Pt2ZnGa2 [P-3m1] by DFT-r2SCAN → lattice constant a 4.242 Å, lattice constant c 5.184 Å
CdBe<sub>2</sub>SeS<sub>2</sub> [Cc, monoclinic] by PBEsol+D3 (remark: doubtful: it includes the strain energy of another functional's geometry) → excess enthalpy over a mechanical mixture of Cc CdBe<sub>2</sub>S<sub>3</sub> and Cc CdBe<sub>2</sub>Se<sub>3</sub> 12.40 meV per atom